beta-Si3N4, Mg–vacancy complex (Mg_Si–V_N), charge -2, spin 1/2, on the N site with 3 Si at a mean 1.73 Å, about Cs symmetry, nucleus: N with 3 Si at 1.72 to 1.78 Å, 4.5 Å from the atom with the most spin / DD-PBE0 on HSE06 geometries / ¹⁴N Fermi contact hyperfine constant 37.1 MHz / ¹⁴N anisotropic hyperfine constant b (A∥ = a + 2b) 3.92 MHz / ¹⁴N quadrupole coupling constant e²qQ/h -2.23 MHz / Voronoi spin population of the atom 0.084 electrons